First-principles data

compound  space group  case  method  remark  result
stannite Cu₂S₄SnZn  -  Zr-for-Cu substitution, 1 in 10  PBEsol  doubtful  net spin magnetisation per cell 0.423 μ_B; largest single-site spin moment (m_max) 0.063 μ_B
Pd4CoCu3O8  R-3m  -  HSE06  -  largest single-site spin moment (m_max) 0.949 μ_B
MnAu2Al  P4/mmm  neutral Mn-on-Al antisite, 32-atom cell  r2SCAN+rVV10  not the ground state  near-Fermi-level density of states (DOS, window half-width ≈ 0.4 eV) 0.384 states/eV per atom; spin polarization P close to the Fermi level -24.61 %; net spin magnetisation per cell 38.18 μ_B; largest single-site spin moment (m_max) 4.276 μ_B
LaN₂  C2/c, No. 15  (010) face, 8.2 Å film  r2SCAN  -  average nearest-neighbor distance 1.668 Å; separation of the film's two opposite outermost atomic planes 7.075 Å; shortest interatomic distance 1.244 Å
Al₂CoHf  Cmcm, No. 63  (001) face, 13.2 Å film  HISS  doubtful: it includes the strain energy of another functional's geometry  surface formation energy 2.32 J m⁻²
TiIrCo2  P4/mmm  neutral Co-on-Ir antisite, 32-atom cell, from the pure elements  PBEsol  -  energy of formation 0.81 eV
AuFe₂Ga₄PtRh₈  I4/mmm, No. 139  -  PBEsol  -  energy relative to the composition-weighted average of FeRh₄AuGa₂ and FeRh₄PtGa₂ in their P4/mmm forms 1.966 meV atom⁻¹; ν (Hill average) 0.353; polycrystalline longitudinal sound velocity 5.149 km s⁻¹; shear sound speed (polycrystalline) 2.456 km s⁻¹; Debye temperature from elastic constants 343.7 K
Sr2Ni3AuSb4  C222  As substituting for Sb (site 1 of 3), 1 in 12  r2SCAN  -  substitution energy -0.21 eV
HfNbS₆Sn  P312, No. 149  nanosheet, 2 layers  r2SCAN+D3(BJ)  -  near-Fermi-level density of states (DOS, window half-width ≈ 0.2 eV) 0.235 states/eV per atom
CaZn2AlSi  Imm2  (010) surface, 12.3 Å film  HSE06  doubtful  near-Fermi-level density of states (DOS, window half-width ≈ 0.2 eV) 0.239 states/eV per atom
C₄LuMn₄Sc  F222, No. 22  -  r2SCAN  -  near-Fermi-level density of states (DOS, window half-width ≈ 0.4 eV) 0.668 states/eV per atom
C₄Si₃Ti  P3m1, No. 156  vanadium-for-Ti substitution (site 1 of 2), 25% V  TASK  -  net spin magnetisation per cell 1 μ_B; largest single-site spin moment (m_max) 0.927 μ_B
AsB₃P₂  Pmm2, No. 25  -  HSE06  -  calculated maximum gap around the Fermi energy 1.824 eV; calculated gap between the highest occupied and lowest unoccupied levels 1.824 eV
geikielite (MgO₃Ti)  R3̄, No. 148  Cu-for-Ti substitution, 1 in 14  AM05  -  net spin magnetisation per cell 1 μ_B; largest single-site spin moment (m_max) 0.381 μ_B
Sc3RhAl3Sn2  P-62m  -  SevenNet-0 (machine-learned potential)  without LO-TO splitting  top zone-centre optical mode 346 cm^-1
Fe₂GeMn  -  (110) surface slab, about 8 Å thick  PBEsol  -  unit-cell edge length a 3.974 Å; b-axis lattice constant 5.621 Å; average nearest-neighbor distance 2.408 Å; vertical distance between the top and bottom atoms 6.564 Å
Al₉Cu₄Ni₂  P3̄m1, No. 164  neutral vacant Cu site (next to 8 Al and 3 Cu), 45-atom cell  OFR2  -  near-Fermi-level density of states (DOS, window half-width ≈ 0.4 eV) 0.226 states/eV per atom
In₄LaRu  Pmma, No. 51  (001) face, 14.8 Å film  r2SCAN  -  near-Fermi-level density of states (DOS, window half-width ≈ 0.2 eV) 0.475 states/eV per atom
CCo₂MgRh  P4/mmm, No. 123  neutral vacant Rh site, 30-atom cell, from the pure elements  HSE06  doubtful: it includes the strain energy of another functional's geometry  energy of formation 1.44 eV
In₃RhSc₃Sn₂  P6̄2m, No. 189  -  TM  -  near-Fermi-level density of states (DOS, window half-width ≈ 0.2 eV) 0.359 states/eV per atom
Ag₂ScZn  P4mm, No. 99  -  PBEsol  -  elastic stiffness coefficient c13 89.77 GPa; elastic stiffness coefficient c33 120.5 GPa; elastic stiffness coefficient c44 55.86 GPa; ν (Hill average) 0.358
Ag₂Zr  I4/mmm, No. 139  -  HSE06  doubtful: it includes the strain energy of another functional's geometry  formation energy per atom -0.02 eV/atom
Ru2NiAg  Cmmm  -  rev-vdW-DF2  -  near-Fermi-level density of states (DOS, window half-width ≈ 0.4 eV) 1.445 states/eV per atom
AsBeHSr  P3m1, No. 156  -  PBEsol  -  Debye temperature from elastic constants 443.7 K